Calculations on the (010) surface of In2AlSb3 [Imm2] (13.6 Å film) with r²SCAN yield a mean NN distance of 2.735 Å, a distance between the top and bottom atomic planes of the slab of 11.76 Å and a closest atom–atom distance of 2.683 Å. With r²SCAN, we obtain for the (010) facet of ordered HfZr$_{0.5}$Ti$_{0.5}$N [Amm2] (film 11.2 angstroms in thickness) a mean NN distance of 2.157 Å, a distance between the top and bottom atomic planes of the slab of 10.31 Å and a closest atom–atom distance of 2.079 Å.